Simulation summary

When orthorhombic IrCoTa₂Zr₂Si₄ [C222, #21] is calculated with hybrid DFT (HSE06) (remark: doubtful: the cell and its end members may not have kept one structure), the formation energy referenced to the I4̄m2 phases of ZrTaCoSi₂ and ZrTaIrSi₂ is 11.12 meV/atom.